{"formula": "diffusion of N along the (20-21)[1-210] symmetric tilt GB in hcp Ru", "xc": "RPBE", "remark": "the same calculation in r2SCAN missed its lab check", "energy change on segregation from the lowest-energy site in bulk Ru (negative if energetically favourable) [eV]": -1.16}